Crystal	Symmetry	Functional	Result
MnLiAs	No. 166	r2SCAN meta-GGA	formation energy -0.69 eV per atom
Sr3LiSbO6	No. 167	r2SCAN meta-GGA	formation energy -2.62 eV per atom
Lu2BC2	No. 139	GGA-PBE	magnetic moment 0.00 μB per atom
YbIrH3	Pm-3m	r2SCAN meta-GGA	ratio of the highest to the lowest resistivity by direction in r2SCAN 1; rise of the phonon-limited resistivity with temperature at 300 K in r2SCAN 0.574 % per K
Be3FeV2	No. 194	r2SCAN meta-GGA	volume 10.4 Å³ per atom
BaCl4	No. 141	DFT-LDA	depth of absorption at 30.4 nm by TDDFT 114.9 nm; depth of absorption at 58.4 nm by TDDFT 6.8 nm; reflectance at 30.4 nm by TDDFT 0.57 %; reflectance at 58.4 nm by TDDFT 19.7 %; depth of absorption at 30.4 nm over that at 58.4 nm 16.9
AgTh2	No. 140	GGA-PBE	density 11.24 g/cm³; energy above competing phases 20 meV/atom; cohesive energy 5.11 eV/atom; states at Fermi level 1.41 per eV per atom
KCsO	No. 129	HSE06 hybrid DFT	calculated band gap 2.89 eV